Q: What does rMS-RPBEl give for a Ga_{Si} center (site 3 of 5) in Ge2Si5C in P3m1 (20% Ga)?
A: The N(E) within ~0.4 eV of E_F is 0.147 states/eV per atom.